| formula | space group | case | functional | remark | result |
|---|---|---|---|---|---|
| otherwise H-covered Si(001)-2×1 with rebonded SB steps | - | reaction C2H4(g) → C2H4* (addition to dangling bonds; one C atom bonds to each site) at the two atoms of the upper terrace's last dimer (bare Si and bare Si), 4.73 nm² cell | r2SCAN+rVV10 | not checked against measurements | precursor-state adsorption energy before reaction (negative = bound) -0.50 eV; reaction energy with the separated reactants as the zero of energy, to the product -2.37 eV |
| PtS2(1L)/Ga2Te3(1L) stack (polar Ga2Te3, α-In2Se3 prototype) | - | 2×2 on √3×√3 cells, rotated by 30°, the polar layer strained to fit, the polar layer's dipole away from PtS2, which lies on its sixfold side | optB86b-vdW | not checked against measurements; rough, as the gap is nearly or fully closed | conduction band offset ΔEc (PtS2 minus polar layer) 0.575 eV; PtS2 conduction band edge position versus the vacuum level outside the polar layer's bottom surface -3.785 eV |
| aqueous OH⁻ attack on the Si-H bond of Si(SiH3)F2-H, a cluster model of silicon, in the presence of N(CH3)4⁺ | - | 3 further explicit waters, etchant at 1 mol/L, its parts already together, associative path | PBE0-D3(BJ)/SMD//B3LYP-D4 | this method missed its lab check; the change with temperature is unreliable; another path, with a much lower barrier, may be taken instead | log10(k_Eyring/s⁻¹) per bond at 80 °C with 1 mol/L pre-associated etchant 4.6 |
| monoclinic HfO2 | P21/c | Sc on Hf's site next to a vacancy of O, charge 0, spin 1/2, on the O site with 3 Hf at a mean 2.08 Å, about C1 symmetry, nucleus: O with 3 Hf at 2.05 to 2.11 Å, 2.11 Å from the atom with the most spin | r2SCAN on HSE06 geometries | - | Voronoi spin population of the atom 0.048 electrons |